Compound  Space group  Theory  ε2^inter(3 eV)  ε2^inter(5 eV)
RbMnSe2  No. 119  r2SCAN+rVV10  2.2  2.6